Calculated properties

## NbSi2 [P6222], Si on Nb's site paired with one Nb vacancy
RPBE results
remark: the same calculation in r2SCAN missed its lab check on diffusion in compounds; a lower path may exist
basal-plane migration energy: 4.22 eV
activation enthalpy of diffusion perpendicular to c, ΔHf + ΔHm, at stoichiometry and 300 °C: 9.19 eV
Em (⊥ c) from the lowest metastable minimum on the path: 4.08 eV
migration energy Em (∥ c): 3.82 eV
activation energy for diffusion along c (formation + migration), stoichiometric crystal at 300 °C: 8.79 eV

## the aqueous cleavage of the Sn-O bond of Sn(OH)3-OZn(OH)(H2O)2 (a cluster model of an oxide of In, Ga, Zn or Sn, such as IGZO or ITO) by F⁻, 3 further explicit waters, etchant at 1 mol/L, a path on which the metal first binds the new group
ωB97M-V/C-PCM//B3LYP-D4 results
remark: this method missed its lab check; the metal has fewer neighbors than in many solids, so may react far more easily than its film; the metal may hold too few waters; ωB97M-V's barriers on metals are below measured ones; forms with a further bridge, which can be much lower, were left out
Gibbs energy of activation at 25 °C taken as the largest increase from the reactants or any preceding minimum: 51.6 kJ mol⁻¹
log10 of the pseudo-first-order Eyring rate constant per bond in s⁻¹ at 25 °C and 1 mol/L etchant: 3.8